{"compound": "2H graphite (carbon)", "system": "2D form, 2-layer stack", "method": "rVV10", "average nearest-neighbour interatomic distance [Å]": 1.427, "distance between the outermost atomic planes [Å]": 3.423, "average spacing between adjacent layers [Å]": 3.423}
{"compound": "MoSeTe", "space_group": "Pmn21", "system": "2D form, 2-layer stack", "method": "PBE+D3(BJ)", "average nearest-neighbour interatomic distance [Å]": 2.605, "distance between the outermost atomic planes [Å]": 10.38, "average spacing between adjacent layers [Å]": 6.464}
{"compound": "Hf2VS4Se2", "space_group": "Cm", "system": "sheet, 1 layer", "method": "PBE+D3(BJ)", "average nearest-neighbour interatomic distance [Å]": 2.487, "distance between the outermost atomic planes [Å]": 3.140, "cell parameter a [Å]": 3.530, "b lattice parameter [Å]": 18.32}
{"compound": "hcp aluminium(10-10)", "space_group": "P63/mmc", "system": "19.7 Å thick film", "method": "DFT (PBEsol)", "average nearest-neighbour interatomic distance [Å]": 2.815, "film thickness (nucleus to nucleus) [Å]": 17.78, "shortest interatomic distance [Å]": 2.792}
{"compound": "bcc elemental iron(111)", "system": "9.8 Å thick film", "method": "DFT (PBE)", "average nearest-neighbour interatomic distance [Å]": 2.406, "film thickness (nucleus to nucleus) [Å]": 8.866, "shortest interatomic distance [Å]": 2.380}
{"compound": "InAlNSb", "space_group": "R3m", "system": "(11-20) surface, 3.8 Å film", "method": "DFT-LDA", "average nearest-neighbour interatomic distance [Å]": 2.061, "film thickness (nucleus to nucleus) [Å]": 3.177, "shortest interatomic distance [Å]": 1.789}
{"compound": "Pt2GeSi", "space_group": "Pmn21", "system": "(100) surface, 3.7 Å film", "method": "DFT (PBE)", "average nearest-neighbour interatomic distance [Å]": 2.458, "film thickness (nucleus to nucleus) [Å]": 2.995, "shortest interatomic distance [Å]": 2.417}
{"compound": "rutile-type iridium(IV) oxide(100)", "system": "11.2 Å thick film", "method": "DFT (PBEsol)", "average nearest-neighbour interatomic distance [Å]": 1.956, "film thickness (nucleus to nucleus) [Å]": 10.91, "shortest interatomic distance [Å]": 1.944}
{"compound": "yttrium orthoniobate(001)", "space_group": "P2/c", "system": "5.3 Å thick film", "method": "DFT (PBE)", "average nearest-neighbour interatomic distance [Å]": 1.924, "film thickness (nucleus to nucleus) [Å]": 4.586, "shortest interatomic distance [Å]": 1.827}
{"compound": "Heusler ScCu2In(110)", "space_group": "Fm-3m", "system": "8.9 Å thick film", "method": "DFT (PBEsol)", "average nearest-neighbour interatomic distance [Å]": 2.702, "film thickness (nucleus to nucleus) [Å]": 6.934, "shortest interatomic distance [Å]": 2.695}
{"compound": "1T-stannic sulfide", "system": "2D form, 4-layer stack", "method": "PBE+D3(BJ)", "average nearest-neighbour interatomic distance [Å]": 2.583, "distance between the outermost atomic planes [Å]": 20.44, "average spacing between adjacent layers [Å]": 5.826}
{"compound": "In3GaTe4", "space_group": "Pm", "system": "2D form, 2-layer stack", "method": "r2SCAN+D3(BJ)", "average nearest-neighbour interatomic distance [Å]": 2.727, "distance between the outermost atomic planes [Å]": 14.36, "average spacing between adjacent layers [Å]": 8.831}
{"compound": "D03 TaW3(110)", "system": "4.5 Å thick film", "method": "DFT-LDA", "average nearest-neighbour interatomic distance [Å]": 2.596, "film thickness (nucleus to nucleus) [Å]": 2.337, "shortest interatomic distance [Å]": 2.572}
{"compound": "Sc3In2N5(110)", "space_group": "I4/mmm", "system": "4.5 Å thick film", "method": "DFT (PBEsol)", "average nearest-neighbour interatomic distance [Å]": 2.170, "film thickness (nucleus to nucleus) [Å]": 2.389, "shortest interatomic distance [Å]": 2.096}
{"compound": "L11 PtCu(10-10)", "system": "3.9 Å thick film", "method": "DFT (PBE)", "average nearest-neighbour interatomic distance [Å]": 2.565, "film thickness (nucleus to nucleus) [Å]": 2.528, "shortest interatomic distance [Å]": 2.548}
{"compound": "Sr2CN2Cl2(010)", "space_group": "C2/m", "system": "4.2 Å thick film", "method": "DFT (PBEsol)", "average nearest-neighbour interatomic distance [Å]": 2.045, "film thickness (nucleus to nucleus) [Å]": 2.442, "shortest interatomic distance [Å]": 1.236}
{"compound": "L10 AgAu(110)", "space_group": "P4/mmm", "system": "10.3 Å thick film", "method": "DFT (PBE)", "average nearest-neighbour interatomic distance [Å]": 2.885, "film thickness (nucleus to nucleus) [Å]": 8.274, "shortest interatomic distance [Å]": 2.854}
{"compound": "2H-gallium(III) antimonide(10-10)", "system": "11.4 Å thick film", "method": "DFT (PBE)", "average nearest-neighbour interatomic distance [Å]": 2.661, "film thickness (nucleus to nucleus) [Å]": 9.452, "shortest interatomic distance [Å]": 2.611}
{"compound": "scandium diboride", "system": "(11-20)-oriented film, roughly 8 Å in thickness, outermost Sc sites occupied by Y", "method": "DFT (PBEsol)", "average nearest-neighbour interatomic distance [Å]": 1.971, "distance between the outermost atomic planes [Å]": 6.893, "distance from a substituted site to the nearest host atom in the film [Å]": 2.625}
{"compound": "Mg2CdZn2S5", "space_group": "R3m", "system": "(11-20) surface, 5.9 Å film", "method": "DFT (PBEsol)", "average nearest-neighbour interatomic distance [Å]": 2.327, "film thickness (nucleus to nucleus) [Å]": 4.374, "shortest interatomic distance [Å]": 2.242}
{"compound": "delta-Pd2Al3(0001)", "system": "15.7 Å thick film", "method": "DFT (PBE)", "average nearest-neighbour interatomic distance [Å]": 2.560, "film thickness (nucleus to nucleus) [Å]": 13.94, "shortest interatomic distance [Å]": 2.507}
{"compound": "FeB-type YNi", "space_group": "Pnma", "system": "(010) surface, 6.1 Å film", "method": "DFT (PBEsol)", "average nearest-neighbour interatomic distance [Å]": 2.580, "film thickness (nucleus to nucleus) [Å]": 3.967, "shortest interatomic distance [Å]": 2.402}
{"compound": "In3Ga2P2As3", "space_group": "R3m", "system": "(11-20) surface, 4.2 Å film", "method": "DFT (PBE)", "average nearest-neighbour interatomic distance [Å]": 2.453, "film thickness (nucleus to nucleus) [Å]": 2.917, "shortest interatomic distance [Å]": 2.317}
{"compound": "AlSb", "space_group": "F-43m", "system": "(110) surface, 4.4 Å film", "method": "DFT (PBE)", "average nearest-neighbour interatomic distance [Å]": 2.642, "film thickness (nucleus to nucleus) [Å]": 2.766, "shortest interatomic distance [Å]": 2.642}
{"compound": "VNbO4(100)", "space_group": "Imm2", "system": "3.9 Å thick film", "method": "DFT (PBEsol)", "average nearest-neighbour interatomic distance [Å]": 1.829, "film thickness (nucleus to nucleus) [Å]": 2.395, "shortest interatomic distance [Å]": 1.798}
{"compound": "ScCuSi", "space_group": "P-62m", "system": "(10-10) surface, 11.0 Å film", "method": "DFT (PBEsol)", "average nearest-neighbour interatomic distance [Å]": 2.531, "film thickness (nucleus to nucleus) [Å]": 9.991, "shortest interatomic distance [Å]": 2.419}
{"compound": "hafnium(IV) oxide", "system": "(100)-oriented film, roughly 8 Å in thickness, outermost O sites occupied by S", "method": "DFT (PBEsol)", "average nearest-neighbour interatomic distance [Å]": 2.107, "distance between the outermost atomic planes [Å]": 8.269, "distance from a substituted site to the nearest host atom in the film [Å]": 2.399}
{"compound": "lutetium nickel borocarbide(100)", "space_group": "I4/mmm", "system": "5.1 Å thick film", "method": "DFT (PBEsol)", "average nearest-neighbour interatomic distance [Å]": 1.815, "film thickness (nucleus to nucleus) [Å]": 3.608, "shortest interatomic distance [Å]": 1.449}
{"compound": "Ga5AsSb4(100)", "space_group": "I-4m2", "system": "8.7 Å thick film", "method": "DFT (PBE)", "average nearest-neighbour interatomic distance [Å]": 2.621, "film thickness (nucleus to nucleus) [Å]": 7.535, "shortest interatomic distance [Å]": 2.466}
{"compound": "WMoO6", "space_group": "Amm2", "system": "2D form, 2-layer stack", "method": "rev-vdW-DF2", "average nearest-neighbour interatomic distance [Å]": 1.810, "distance between the outermost atomic planes [Å]": 13.64, "average spacing between adjacent layers [Å]": 7.253}
{"compound": "FeB-type titanium monosilicide(001)", "system": "10.0 Å thick film", "method": "DFT (PBE)", "average nearest-neighbour interatomic distance [Å]": 2.469, "film thickness (nucleus to nucleus) [Å]": 9.193, "shortest interatomic distance [Å]": 2.383}
{"compound": "BeZnO2(110)", "space_group": "I-42d", "system": "6.0 Å thick film", "method": "DFT (PBEsol)", "average nearest-neighbour interatomic distance [Å]": 1.662, "film thickness (nucleus to nucleus) [Å]": 4.843, "shortest interatomic distance [Å]": 1.533}